Calculated properties

## amorphous InGaZnO_x (In/Ga/Zn molar ratio 1/1/2), O atom (bonded to 1 In, 1 Ga and 1 Zn; 2.55 Å from the defect) at interstitial H (charge -1; as H on metal; nearest metals Ga at 1.6 Å, Ga at 2.4 Å, In at 2.4 Å, Zn at 2.5 Å and Zn at 3.2 Å)
r2SCAN results
remark: not checked against measurements; a learned potential made the glass; usually not the lowest form at this charge; without the cell's charged background, about 0.2 eV higher per unit of positive charge; with the core hole its sign may differ
initial-state O 1s binding energy relative to the average for oxygen in the defect-free film: -0.15 eV
O 1s BE shift (initial state only, same atom, defective minus pristine): -0.25 eV

## (101)-oriented alpha-cristobalite SiO$_{2}$ with 4.9 Q3 Si-OH surface sites per nm², band of the Mo-O stretch of O bonded to Mo (one mode per cell) at the reacting site after the step O-H* + MoOCl4 → O-MoOCl3* + HCl, 1.6 nm² cell
r2SCAN+rVV10 results
remark: such values missed their lab check in r2SCAN+rVV10; the product may have lower forms
ω$_{harm}$: 1057 cm^-1
vibrational wavenumber in the harmonic approximation with hydrogen exchanged for deuterium: 1057 cm^-1

## monoclinic HfO$_{2}$, Hf-site Cr, charge +2, spin 1, about C1 symmetry
PBEsol on HSE06 geometries results
remark: a lower, rearranged state exists; not a gapped ground state in this method
total spin-up minus spin-down population of the Cr atoms: 1.02 electrons
total spin-up minus spin-down population of the Hf atoms: 0.00 electrons
total spin-up minus spin-down population of the O atoms: 0.98 electrons

## gas-phase reaction GeH3(NMe2) → GeH4 + MeN=CH2
transition-state theory on ωB97M-V//PBE0-D3(BJ) results
remark: not checked against measurements
lg(k∞/s⁻¹) at T = 200 °C: -22.8
lg(k∞/s⁻¹) at T = 300 °C: -16.5
lg(k∞/s⁻¹) at T = 400 °C: -12.1

## gas-phase dissociative ionization e⁻ + SnCp2 → SnCp + Cp⁺ + 2 e⁻
B2GP-PLYP-D3(BJ)//ωB97X-D3(BJ) results
remark: not checked against measurements
reaction threshold energy from thermochemistry at 0 K: 11.07 eV

## AlAs, As-site I
r2SCAN results
net atomic charge of I from Bader analysis, defect charge state +2: -0.85 e
net atomic charge of I from Bader analysis, defect charge state +1: -0.83 e
net atomic charge of I from Bader analysis, defect charge state 0: -0.84 e

## F-Si(100)(2×1) with one Si-F bond on each dimer atom, recoil ejection of SiF from the surface, kick along the outward normal to the group SiF as a whole, which has 3 Si-Si bonds to the surface and whose Si lies 1.51 Å below the highest atom, 1.18 nm² cell at 0 K
r2SCAN results
mean length of its Si-Si bonds to the surface (before the kick): 2.37 Å
Si-F bond length within the group (before the kick): 1.61 Å
net Bader (AIM) charge on the group in the pre-recoil state: -0.03 e

## amorphous gallium zinc oxide (Ga:Zn = 2:1 in atomic ratio) with interstitial oxygen, at a site where it rests at charge 0 as a peroxide ion, with O bonded to Zn at 1.94 Å, Ga at 2.20 Å, and O bonded to Ga at 1.90 Å, Zn at 2.00 Å
HSE06 (relaxed in HSE06) results
remark: a learned potential made the glass; not checked against measurements, and a related check on crystals missed; one site in one model
(−1/0) acceptor level below the conduction band: 0.85 eV
(−2/−1) double acceptor level below the conduction band: 1.73 eV
(−2/0) transition level above the valence band: 2.00 eV
(−1/0) acceptor level above the valence band: 2.44 eV
(−2/−1) double acceptor level above the valence band: 1.56 eV